gaseous TiMeF3⁻, doublet, anion of: trifluoro(methyl)titanium by ωB97X-D3(BJ) → max. bond angle F-Ti-F 126 °
gaseous TiCpF3⁺, doublet, cation of: (cyclopentadienyl)trifluorotitanium by ωB97X-D3(BJ) → max. bond angle F-Ti-F 112 °